DFT results

| Crystal | Case | Method | Remark | Result |
|---|---|---|---|---|
| defect complex of an oxygen vacancy and an added fluorine atom near the a-HfO2/a-In2O3 heterointerface | in the amorphous HfO2, 2.0 Å away from interface 1 | HSE06 | one site in one model; a lower structure may be missing; not checked against measurements | binding energy with respect to atomic F (positive = exothermic binding) at E_F = E_V of amorphous In2O3 2.70 eV; fluorine binding energy (positive when bound, relative to the free atom) for a midgap Fermi level in amorphous In2O3 3.71 eV; E_bind of F (isolated-atom reference, positive = stable against loss of the atom), E_F at the amorphous In2O3 CBM 4.73 eV |
| a Si dangling bond (backed by two Si and one O) with added F near the interface of SiO2 on Si(001) | 1.3 Å into the Si from interface 1 | HSE06 | one site in one model; the site was built around H, so may be tight; a lower structure may be missing; not checked against measurements | E_b(F) at constant q = 0 (vs. free F atom, E_b > 0 means bound) 6.19 eV; F binding energy with respect to the isolated atom, Fermi energy at the valence-band edge of Si (positive if binding is favourable) 5.91 eV; E_b vs. free F atom (E_F at Si midgap, positive if bound) 6.19 eV; F binding energy with respect to the isolated atom, Fermi energy at the conduction-band edge of Si (positive if binding is favourable) 6.19 eV |
| interface between Si4O5N2 and Si(001) | Si dangling bond (backed by three Si, a model of the Pb1 centre) with added F near the interface, 1.1 Å on the silicon side of interface no. 2 | HSE06 | one site in one model; the site was built around H, so may be tight; a lower structure may be missing; not checked against measurements | E_b(F) at constant q = 0 (vs. free F atom, E_b > 0 means bound) 5.31 eV; F binding energy with respect to the isolated atom, Fermi energy at the valence-band edge of Si (positive if binding is favourable) 5.18 eV; E_b vs. free F atom (E_F at Si midgap, positive if bound) 5.31 eV; F binding energy with respect to the isolated atom, Fermi energy at the conduction-band edge of Si (positive if binding is favourable) 5.31 eV |
| defect complex of an oxygen vacancy and an added fluorine atom near the a-SiO2/a-InGaZnO4 heterointerface | in the amorphous InGaZnO4, 0.7 Å away from interface 2 | HSE06 | one site in one model; not checked against measurements | E_b(F) at constant q = +1 (vs. free F atom, E_b > 0 means bound) 5.86 eV |
| defect complex of an oxygen vacancy and an added fluorine atom near the a-HfO2/a-InGa3Zn2O8 heterointerface | in the amorphous HfO2, 0.1 Å away from interface 2 | HISS | one site in one model; not checked against measurements | E_b(F) at constant q = +1 (vs. free F atom, E_b > 0 means bound) 6.02 eV |
| a Si dangling bond (backed by three C) with added F near the interface of nitrided SiO2 on the polar faces of 4H-SiC | 0.7 Å into the 4H-SiC from interface 1, the Si face, (0001), of 4H-SiC against nitrided SiO2 | r²SCAN | one site in one model; the site was built around H, so may be tight; a lower structure may be missing; not checked against measurements | E_b(F) at constant q = 0 (vs. free F atom, E_b > 0 means bound) 6.59 eV; binding energy relative to an isolated F atom (positive if bound) with the Fermi level at the 4H-SiC valence band maximum 5.52 eV; E_bind(F) (isolated-atom reference, exothermic positive, E_F at midgap of 4H-SiC) 6.59 eV; BE w.r.t. free F atom (positive = bound, E_F at 4H-SiC CB edge) 6.43 eV |
| an As dangling bond (backed by two Ga and one In) with added F near the interface of Al2O3 on In0.5Ga0.5As(110) | 1.0 Å into the In0.5Ga0.5As from interface 2, the lower (110) face of In0.5Ga0.5As against Al2O3 | HSE06 | one site in one model; the site was built around H, so may be tight; a lower structure may be missing; the passivant also bonds to other atoms; not checked against measurements | E_b(F) at constant q = 0 (vs. free F atom, E_b > 0 means bound) 3.43 eV; F binding energy E_b (free-atom reference, E_F at the In0.5Ga0.5As VBM, positive = bound) 3.31 eV; E_b vs. free F atom (E_F = E_v + E_g/2 in In0.5Ga0.5As, > 0 if bound) 3.05 eV |
| defect complex of an oxygen vacancy and an added fluorine atom near the a-HfO2/a-InGaZnO4 heterointerface | in the amorphous HfO2, 5.7 Å away from interface 1 | HSE06 | one site in one model; a lower structure may be missing; not checked against measurements | binding energy with respect to atomic F (positive = exothermic binding) at E_F = E_V of amorphous InGaZnO4 2.07 eV; fluorine binding energy (positive when bound, relative to the free atom) for a midgap Fermi level in amorphous InGaZnO4 3.38 eV; E_bind of F (isolated-atom reference, positive = stable against loss of the atom), E_F at the amorphous InGaZnO4 CBM 4.69 eV |
| O vacancy with added F near the interface of Al2O3 on GaN(0001) | a-Al2O3/GaN(0001) Ga-face, interface 1, 0.8 Å into the a-Al2O3 | r²SCAN | one site in one model; a lower structure may be missing; not checked against measurements | F binding energy E_b (free-atom reference, E_F at the GaN VBM, positive = bound) 5.13 eV; E_b vs. free F atom (E_F = E_v + E_g/2 in GaN, > 0 if bound) 6.32 eV |
| defect complex of an oxygen vacancy and an added fluorine atom near the a-Al2O3/a-InGaZnO4 heterointerface | in the amorphous Al2O3, 5.1 Å away from interface 2 | HISS | one site in one model; not checked against measurements | E_b(F) at constant q = +1 (vs. free F atom, E_b > 0 means bound) 6.88 eV |
| O vacancy with added F near the interface of La-doped HfO2/SiO2 on Si(001) | 0.2 Å into the amorphous HfO2 from interface 2, the first interface of SiO2 with HfO2 | HISS | one site in one model; includes a wider rearrangement of the stack; a lower structure may be missing; not checked against measurements | F binding energy with respect to the isolated atom, Fermi energy at the valence-band edge of Si (positive if binding is favourable) 3.80 eV; E_b vs. free F atom (E_F at Si midgap, positive if bound) 4.51 eV; F binding energy with respect to the isolated atom, Fermi energy at the conduction-band edge of Si (positive if binding is favourable) 5.21 eV |